{"compound": "amorphous Ga2O3", "system": "O atom (of those within 4 Å) whose 1s level changes most at an O vacancy (charge 0)", "method": "r2SCAN with half a core hole", "remark": "such values missed their lab check; a learned potential made the glass; some sites include a lasting rearrangement of the glass", "photon energy at which the O K-edge absorption cross-section rises to 0.25 Mb (mean of 17 sites, 1 eV broadening, calibrated on the experimental ZnO peak) [eV]": 532.55, "O K-edge XAS leading-edge position at a cross section of 0.25 Mb, minimum over 17 absorbing sites, with 1 eV broadening and energies calibrated to the measured ZnO peak [eV]": 531.80, "maximum O K-edge absorption onset over 17 sites (cross-section threshold 0.25 Mb, 1 eV broadening, calibrated to the measured ZnO peak) [eV]": 533.27, "O K-edge NEXAFS onset scatter (1σ, N = 17 sites) [eV]": 0.45, "mean O K-edge absorption onset over the 12 sites bonded to 3 Ga (cross-section threshold 0.25 Mb, 1 eV broadening, calibrated to the measured ZnO peak) [eV]": 532.69, "mean O K-edge absorption onset over the 3 sites bonded to 4 Ga (cross-section threshold 0.25 Mb, 1 eV broadening, calibrated to the measured ZnO peak) [eV]": 532.37}
{"compound": "gas-phase reaction In(nPr)Cl2 → InHCl2 + propene", "method": "r2SCAN-D4//PBE0-D3(BJ)", "remark": "not checked against measurements", "ΔH‡ (298 K), one step [kJ/mol]": 177.9}
{"compound": "Langmuir–Hinshelwood step Al(CH3)3Cl* + WCl5* → Al(CH3)2Cl* + W(CH3)Cl5* on W(110)", "method": "r2SCAN+rVV10//rev-vdW-DF2", "remark": "the same calculation in rev-vdW-DF2 missed its lab check; a bond is so stretched that an adsorbate may be little more than its pieces; the path may not begin at the reactant's pose; only an estimate, as no saddle converged; the top lies below the separated reactants or products", "E_act vs. separately adsorbed reactants [eV]": 2.11}
{"compound": "gas-phase reaction MoMeF5 → MoF5 + Me", "method": "ωB97M-V//PBE0-D3(BJ)", "DH_298 (bond dissociation enthalpy) [kJ/mol]": 101.5, "ΔG_rxn at 298 K and 1 bar [kJ/mol]": 48, "ΔG_rxn at 500 K and 1 bar [kJ/mol]": 13, "ΔG_rxn at 700 K and 1 bar [kJ/mol]": -22}